Calculated properties

* PbMg$_{2}$Zn$_{2}$SeTe$_{4}$ (space group Cm): r2SCAN meta-GGA crystal density 5.254 g/cm³, average distance from each atom to its closest neighbor 2.681 angstrom, cell parameter a 37.62 angstrom, b-axis lattice constant 4.389 angstrom, cell length c 7.625 angstrom, angle between the a and c axes of the conventional cell 101.5 degrees